| crystal | space group | system | functional | result |
|---|---|---|---|---|
| SnPbBa$_{2}$O$_{6}$ | P4/mmm, No. 123 | - | PBE | DOS within ~0.2 eV of E$_{F}$ 0.070 states/eV per atom; modulus of rigidity (Hill average) 72.77 GPa; Hill-averaged Young's modulus 179.3 GPa |
| SnSb$_{2}$Se$_{2}$Te$_{2}$ | R$\bar{3}$m, No. 166 | - | SCAN | DOS within ~0.2 eV of E$_{F}$ 0.267 states/eV per atom |
| Pd3AgCuIn | P3m1 | - | SCAN | DOS within ~0.2 eV of E$_{F}$ 0.342 states/eV per atom |
| PbZrNAs | P3m1 | at 2 GPa | LDA | DOS within ~0.2 eV of E$_{F}$ 0.403 states/eV per atom; mean carrier speed at the Fermi energy 7.194 10⁵ m/s |